{"formula": "WMoSi4", "sg": "P4/mmm", "case": "(101) surface, 8.9 Å film", "xc": "PBE", "density of electronic states g(E) within roughly 0.2 eV on either side of the Fermi level [states/eV per atom]": 0.454}
{"formula": "R8 Ge", "case": "substitutional Si dopant (site 1 of 2), 1/32 substitution", "xc": "PET-OMat-S (machine-learned potential)", "substitutional energy [eV]": 0.29}
{"formula": "alpha-Sr2VO4", "sg": "I4/mmm", "case": "neutral V interstitial, 35-atom cell, from the pure elements", "xc": "r2SCAN", "remark": "doubtful: it includes the strain energy of another functional's geometry", "energy of formation [eV]": 3.30}
{"formula": "SnOS", "sg": "P213", "case": "(001)-oriented surface, slab thickness = 5.7 Å", "xc": "LDA", "theoretical minimum direct band gap [eV]": 0.417}
{"formula": "BaTeS2", "sg": "P-421m", "xc": "PBE", "direction-averaged hole mass m_h (harmonic mean) [m₀]": 1.069, "G_Hill [GPa]": 23.27, "VRH-averaged elastic modulus E [GPa]": 56.57, "c11 [GPa]": 66.28, "c12 [GPa]": 29.87, "c13 [GPa]": 13.94}
{"formula": "GeSc4Te7", "sg": "P-3m1", "case": "neutral Sc vacancy (site 2 of 2), 36-atom cell, from the pure elements", "xc": "LDA", "remark": "doubtful: it includes the strain energy of another functional's geometry", "energy of formation [eV]": 4.57}
{"formula": "Ga", "sg": "Cmce", "case": "(010)-oriented surface, slab thickness = 11.5 Å", "xc": "PBEsol", "density of electronic states g(E) within roughly 0.2 eV on either side of the Fermi level [states/eV per atom]": 0.566}
{"formula": "AgAlTe2", "sg": "Pm", "case": "Pt substituting for Ag (site 2 of 4), 1 in 8", "xc": "PBEsol", "density of electronic states g(E) within roughly 0.4 eV on either side of the Fermi level [states/eV per atom]": 0.450}
{"formula": "Cs2PbSnCl6 (cesium lead tin chloride)", "sg": "P4/mmm", "xc": "PBE", "ΔH_f [eV atom⁻¹]": -1.53}
{"formula": "Ga2NAs", "sg": "P3m1", "case": "(11-20)-oriented surface, slab thickness = 5.4 Å", "xc": "PET-OMAD-S (machine-learned potential)", "E_surf [J m⁻²]": 0.39}
{"formula": "monoclinic NbLaO4", "case": "neutral O-site vacancy, periodic cell with 24 atoms", "xc": "PBEsol", "average outward displacement of the defect's nearest neighbors [Å]": -0.066, "displacement d_max of the most displaced host atom [Å]": 0.181}
{"formula": "TiS", "sg": "P-6m2", "case": "(11-20) surface, 11.2 Å film", "xc": "PW91", "density of electronic states g(E) within roughly 0.2 eV on either side of the Fermi level [states/eV per atom]": 0.805}